Calculated properties

With r2SCAN+rVV10, we obtain for the (102) surface of Ag2MgGeTe4 (I-42m) a surface energy of 0.41 J m⁻². With G0W0 with spin-orbit coupling, we obtain for Hf3S12Sc4 (C2/m, No. 12) a calculated energy gap of 2.47 eV. Calculations on As5NaSi4 (P21/m, No. 11) with r2SCAN+rVV10, with faces that a learned potential relaxed and DFT didn't yield a 5 nm particle formation energy from slabs optimized with a machine learning potential rather than DFT of -0.062 eV atom⁻¹. With DFT-PBEsol, we obtain for PdRaSi (P213, No. 198) a crystal density of 7.89 g/cm^3 and a total DOS at the Fermi energy of 0.24 per eV per atom. With DFT (r2SCAN), we obtain for Cd(OH)F (P212121) a total magnetic moment per atom of 0.00 μB per atom. Calculations on the Si4W3 (110) surface (I4/mmm, No. 139) with DFT (r2SCAN) yield a surface energy of 2.39 J m⁻². With r2SCAN+D4, we obtain for the CuI4Y (221) surface (P4/nbm, No. 125) a surface energy of 0.15 J m⁻². Calculations on Hf7Pd8Sb4Sn4 (I-4m2, No. 119) with r2SCAN+rVV10 yield a total magnetic moment per atom of 0.00 μB per atom. With DFT (r2SCAN), we obtain for Al3C3Hf2NaSb2 (P63/mmc, No. 194) a bulk elastic modulus of 103 GPa. With hybrid DFT (HSE06), we obtain for GaO3Ta (R3m, No. 160) a total magnetic moment per atom of 0.00 μB per atom. Calculations on C7Ta8Zr3 (P-3m1, No. 164) with DFT (r2SCAN) yield a ΔE_f of -0.79 eV atom⁻¹. Calculations on Ca on La's site in La3TaSe3S4 (P63) with the study of a defect (r2SCAN, against HSE06's band edges, with one trapped carrier's self-interaction removed) yield a formation energy of the defect with the Fermi level at mid-gap, under growth conditions that favour it of 0.79 eV.